First-principles data

Mg2SbN3 [Cmcm] | HSE06+D3 | magnetization M 0.0 μB/atom
Ti2ReIn [P4/mmm] | r²SCAN | magnetization M 0.0 μB/atom
BaMg17Zn18Se18S18 [P3m1] | r²SCANh | magnetization M 0.0 μB/atom
BiAsSe [Pnma] | r²SCAN+rVV10 | magnetization M 0.0 μB/atom
ReSbO6 [P2_1/m] | r²SCAN+rVV10 | magnetization M 0.0 μB/atom
SrAu2Ge2 [I4/mmm] | r²SCAN+rVV10 | magnetization M 0.0 μB/atom
monoclinic Cu2SnS3 | r²SCAN+rVV10 | magnetization M 0.0 μB/atom
CuAlTeS [Cc] | r²SCAN | magnetization M 0.0 μB/atom
thortveitite-type Sc2Ge2O7 [C2/m] | r²SCAN+rVV10 | magnetization M 0.0 μB/atom
La2InGe2 (lanthanum indium germanide) [P4/mbm] | r²SCAN | magnetization M 0.0 μB/atom
MnAs4 (manganese arsenide) [C2/m] | r²SCAN | magnetization M 0.0 μB/atom
Na3SI [Pnma] | r²SCAN+rVV10 | magnetization M 0.0 μB/atom
intermetallic Ta2Ni3Ru3 [Pmmm] | r²SCAN (remark: the magnetic order is undecided) | magnetization M 0.1 μB/atom
PbSnS2 (lead tin sulfide) [Pmc2_1] | vdW-DF3-opt2 | magnetization M 0.0 μB/atom
orthorhombic Al2W3O12 | r²SCAN | magnetization M 0.0 μB/atom
Ho2GaSb4 [P-4m2] | r²SCAN+rVV10 (remark: 4f moments left out) | magnetization M 0.0 μB/atom